Simulation summary

We ran MACE-MPA-0 (machine-learned potential) on ordered SrLaSb0.75As0.25 (space group Amm2) (remark: without LO-TO splitting) and found that its highest phonon wavenumber at q = 0 (without LO–TO splitting) is 118 1/cm. We ran DFT (LDA) on A15 V3Ga (space group Pm-3n) (spins alternating (111) planes) and found that its density of states N(E) averaged over approximately EF ± 0.2 eV is 1.850 states/eV per atom. When ordered PbS0.625Se0.125Te0.25 (space group P2/m) (uniaxial strain ε = +3% along [001]) is calculated with DFT-HSE06, the cell length a is 7.461 Å, the cell parameter along the b axis is 4.287 Å, the cell length c is 14.81 Å, the volumetric mass density is 7.663 g/cm³, the average nearest-neighbor distance is 3.022 Å and the shortest bond length from S to its first coordination sphere is 2.975 Å. We ran PET-OMat-S (machine-learned potential) on Mg2ScWO6 (space group R3) (R3 ordered phase, 100% dissimilar pairs) and found that its average volume per atom is 11.3 Å³ per atom. When CsNa2VSe4 (space group I-42m) is calculated with rSCAN, the calculated lowest direct band-gap energy E_dir is 1.298 eV. When CS2 (space group Pa-3) is calculated with r2SCAN+D3(BJ), the average volume per atom is 26.3 Å³ per atom. We ran PET-MAD-S 1.6 (machine-learned potential) on La2GaTe (space group Cmcm) and found that its minimum optical phonon frequency ω_min at the Γ point (imaginary modes negative) is 29.94 1/cm. When unstrained SrHfO3 (Pnma) is measured, the static permittivity is 19 (approximate value). We ran DFT-PBEsol on SrHfO3 (space group I4/mcm) (constrained to the SrTiO3 lattice) and found that its static dielectric constant is 77.5. When Ti3WCu3 (space group R3m) is calculated with DFT-r2SCAN, the average volume per atom is 14.8 Å³ per atom. When IrAsO2F6 (space group Cmmm) is calculated with MS1 (remark: doubtful: it includes the strain energy of another functional's geometry), the ΔHf is -1.09 eV per atom. In experiments on Al2O3 (phase not stated), the band gap is 8.8 eV (approximate). We ran mBJ on Al2O3 (space group Pnma) and found that its calculated energy band gap is 5.68 eV. When KPF6 (space group R-3) (strained +3.6% in shear between [0001] and [11-20]) is calculated with DFT-r2SCAN, the CBM effective mass is 0.60 m_0. When KScNb2O6 (space group I-42m) is calculated with DFT-r2SCAN, the volumetric mass density is 5.004 g/cm³, the average nearest-neighbor distance is 2.108 Å, the cell length a is 5.512 Å, the cell length c is 7.992 Å and the average distance from the Sc site to its 4 nearest neighbors is 2.189 Å. When MnGa2Al6 (space group P-62m) is calculated with DFT-HSE06, the average volume per atom is 15.5 Å³ per atom. We ran DFT (LDA) on NbRh2Cu3Al2 (space group P3m1) (remark: doubtful: it includes the strain energy of another functional's geometry) and found that its ΔHf is -0.24 eV per atom. We ran rev-vdW-DF2 on Sn2PtS6 (space group C2/m) (-1.5% biaxial strain parallel to (001)) and found that its average volume per atom is 21.1 Å³ per atom.